First-principles data

At the PBEsol, with HSE06's band energies level, Sr2OBr2 (Ibam) (carriers: electrons) shows an electron mobility along the highest-mobility axis (full matrix elements) of 48 cm2/V·s, an electron mobility weighted by the density-of-states effective mass to the power 3/2 of 8 cm2/V·s, an electron transport lifetime τtr of 8 fs, a percentage of n-type resistivity due to acoustic-phonon scattering, rounded to the nearest 5% of 0.0 % and a m*_DOS (electrons, HSE06 bands) of 0.35 m₀.

At the HSE level, strontium hydroxyfluoride (Sr(OH)F) (Pmn2_1) shows a computed band gap of 6.45 eV.

At the r²SCAN level, La2Au (Cmc21) shows a V/N of 32.0 A^3/atom.

According to r²SCAN+rVV10, Tl4Sn2SiO3(PO4)2 (P21) has an E_hull (compound itself excluded from the hull) of 42 meV per atom.